DFT results

| Compound | Case | Functional | Remark | Binding energy (positive if bound) relative to interstitial H 4.1 Å into the amorphous Al2O3 (Fermi level at the VBM of amorphous InGa3Zn2O8) [eV] | Binding energy (positive if bound) relative to interstitial H 4.1 Å into the amorphous Al2O3 (Fermi level at the CBM of amorphous InGa3Zn2O8) [eV] |
|---|---|---|---|---|---|
| missing O atom with H added, near the boundary of amorphous Al2O3 on amorphous InGa3Zn2O8 | 0.7 Å into the a-Al2O3 from interface 1 | DFT-r2SCAN | one site in one model; a lower structure may be missing; the passivant doesn't stay bonded at the defect; includes a wider rearrangement of the stack; not checked against measurements | 0.74 | 0.74 |